Computed values

According to DFT (PBEsol), Li4AsH in I41/a (-2.25% uniaxial strain along [001], other dimensions held) has a CBM effective mass of 0.30 m0.

According to AM05, SnZnSe2 in R-3m (remark: doubtful: the gap is so narrow that the bands may be inverted) has a CBM effective mass of 0.15 m0.

According to r²SCAN+D3(BJ), CuSn3O4 in Fmm2 (remark: doubtful) has a CBM effective mass of 1.63 m0.

According to optB88-vdW, Ba2TiSnO6 in P4/mmm (remark: doubtful) has a CBM effective mass of 0.42 m0.

According to RPBE, Al5InGa2Sb2As6 in Pm has a CBM effective mass of 0.08 m0.

At the r2SCAN meta-GGA level, Ba3HfTi2O9 in Pmm2 (+2.4% biaxial strain in the (100) plane, other dimensions held) (remark: doubtful) shows a CBM effective mass of 0.95 m0.

At the DFT (PBEsol) level, Cs2NaAuCl6 in I4/mmm (+2.4% biaxial strain in the (110) plane, other dimensions held) shows a CBM effective mass of 2.03 m0.

According to DFT-LDA, HfZrCl4F4 in P2 (remark: doubtful) has a CBM effective mass of 2.55 m0.

At the revPBE+D3(BJ) level, InGaN2 in Cm (-1.5% uniaxial strain along [001]) shows a CBM effective mass of 0.08 m0.

At the DFT (PBE) level, GaAl3O6 in R-3 (+2% uniaxial strain along [11-20]) shows a CBM effective mass of 0.35 m0.

According to DFT (PBE), Sr2CaMoO6 in Fm-3m (at 4 GPa) has a CBM effective mass of 0.81 m0.

According to mBJ+SOC, K2Sn2Se5 in C2/c (at 4.5 GPa) has a CBM effective mass of 0.48 m0.

According to LDA (VWN), CaMgSeTe in R3m has a CBM effective mass of 0.17 m0.

At the r2SCAN meta-GGA level, elpasolite CLYC (+2% uniaxial strain along [110]) shows a CBM effective mass of 1.45 m0.

According to DFT (PBE), cubic double perovskite Ba2CaMoO6 (+1.5% biaxial strain in the (001) plane) has a CBM effective mass of 0.91 m0.

According to rev-vdW-DF2, GeBi4Te7 in P-3m1 has a CBM effective mass of 0.11 m0. In experiments on it, the electron mass is 0.27 m_e (conductivity mass, strongly degenerate n-type, reflectivity).

At the DFT (PBEsol) level, Pb2ZrSnO6 in Pmm2 shows a CBM effective mass of 0.34 m0.

According to rev-vdW-DF2, indium sulfide (In2S3) in Cc has a CBM effective mass of 0.19 m0.

According to DFT (PBE), Ge2N2O in Cmc21 (+1% biaxial strain in the (100) plane) has a CBM effective mass of 0.31 m0.

At the r2SCAN meta-GGA level, ZrGe2O6 in C222 shows a CBM effective mass of 0.79 m0.

According to DFT (PBE), Be2C in Fm-3m has a CBM effective mass of 0.30 m0.

At the r²SCAN+D4 level, AlB3N4 in P3m1 (+1% biaxial strain in the (11-20) plane) shows a CBM effective mass of 0.75 m0.

According to AM05, lanthanum copper oxyselenide (LaCuOSe) in P4/nmm (-1.5% biaxial strain in the (110) plane) (remark: doubtful) has a CBM effective mass of 0.45 m0.

At the DFT (PBEsol) level, lithium hexafluorozirconate (Li2ZrF6) in P-31m (remark: doubtful) shows a CBM effective mass of 4.41 m0.